When the (100) surface of Hg3ZnTe4 (space group I-42m) (6.4 Å film) is calculated with PBEsol (remark: doubtful: the cells may differ in a second way, such as a distortion that only some of them made, so their differences needn't come from the stated change), the ionization energy is 5.34 eV. We ran r²SCAN on perovskite InCrO$_3$ (100) (t$_{film}$ = 5.4 Å) (remark: not the ground state) and found that its ionization energy is 5.14 eV. When orthorhombic CdNiF$_4$ (100) (space group Cmmm) (t$_{film}$ = 10.4 Å) is calculated with PBEsol, the ionization energy is 6.91 eV. We ran WC on monoclinic Pb$_2$SeTe (110) (space group P2/m) (t$_{film}$ = 3.8 Å) and found that its ionization energy is 4.02 eV. We ran BEEF-vdW on the (010) surface of Rb2CaZn2Se4 (space group C2/m) (4.1 Å film) and found that its ionization energy is 4.66 eV. When perovskite ScVO$_3$ (001) (t$_{film}$ = 5.0 Å) is calculated with r2SCAN+rVV10, the ionization energy is 4.11 eV. When a (110) film of Cs$_2$Ga$_2$As$_2$O (thickness: approx. 8 Å, indexing: ordered cell, substitution: Rb for outermost Cs) is calculated with HSE06, the ionization energy is 3.62 eV. When monoclinic GdO$_2$ (010) (space group C2/m) (t$_{film}$ = 3.9 Å) is calculated with LDA+U+SOC, the ionization energy is 4.93 eV. When monoclinic Ga$_2$Al$_2$NP$_3$ (010) (space group Cm) (t$_{film}$ = 5.5 Å) is calculated with r²SCAN, the ionization energy is 5.50 eV. When tetragonal Sr$_2$ScO$_3$F (100) (space group P4/nmm) (t$_{film}$ = 4.0 Å) is calculated with PBEsol, the ionization energy is 4.69 eV. We ran PBEsol on the (010) surface of Mg2CdZnS4 (space group Cm) (8.0 Å film) and found that its ionization energy is 6.33 eV. We ran r²SCAN on monoclinic Al$_2$NP (010) (space group Cm) (t$_{film}$ = 3.5 Å) and found that its ionization energy is 6.17 eV. We ran HSE06@PBE on orthorhombic Y$_2$HfO$_5$ (001) (space group Cmcm) (t$_{film}$ = 16.1 Å) and found that its ionization energy is 5.60 eV. When monoclinic SrGeN$_2$ (001) (space group P2$_1$/c) (t$_{film}$ = 5.2 Å) is calculated with HSE06, the ionization energy is 3.86 eV. We ran PBEsol on orthorhombic CaSn$_2$Te$_3$ (100) (space group Immm) (t$_{film}$ = 11.2 Å) and found that its ionization energy is 4.13 eV. When the (110) surface of Cd2SeTe (space group Pmn21) (8.0 Å film) is calculated with TPSS, the ionization energy is 5.44 eV. When the (11-20) surface of LaZnPS (space group R-3m) (4.3 Å film) is calculated with HISS, the ionization energy is 5.27 eV. We ran HSE06 on rhombohedral HgZn$_3$S$_3$Se (11-20) (space group R3m) (t$_{film}$ = 5.9 Å) and found that its ionization energy is 6.44 eV. When the (010) surface of Ca4PBr5 (space group C2/m) (4.2 Å film) is calculated with LDA, the ionization energy is 4.97 eV. When orthorhombic Cd$_4$ZnS$_4$Te (010) (space group Imm2) (t$_{film}$ = 8.3 Å) is calculated with LDA, the ionization energy is 5.31 eV. We ran HSE06 on monoclinic BaSrCrO$_4$ (010) (space group P2$_1$/m) (t$_{film}$ = 11.5 Å) and found that its ionization energy is 4.79 eV. We ran r²SCAN on the (010) surface of ZnSnO3 (space group Pnc2) (15.6 Å film) and found that its ionization energy is 6.09 eV. When cubic TlCl (001) (space group Fm-3m) (t$_{film}$ = 19.0 Å) is calculated with r²SCAN, the ionization energy is 5.68 eV. We ran PBEsol on the (101) surface of Rb2PdI6 (space group I4/m) (12.7 Å film) and found that its ionization energy is 5.40 eV.